Q: What does LAK ΔSCF on r²SCAN geometries give for a Ga atom (with a share of the trapped electrons; neighbours O at 1.91, 1.92 and 1.92 Å; nearest metal Zn at 2.51 Å; 1.6 Å from the defect) at an O vacancy (charge 0; the missing O was bonded to 1 Ga and 3 Zn; nearest metals Ga at 1.6 Å, Zn at 1.7 Å, Zn at 2.5 Å, Zn at 2.6 Å and Zn at 3.7 Å) in amorphous InGaZnO4 with a low mass density of 5.24 g cm⁻³ (remark: not checked against measurements; a learned potential made the glass)?
A: The Ga 2p binding energy relative to the average for gallium in the defect-free film is -0.46 eV.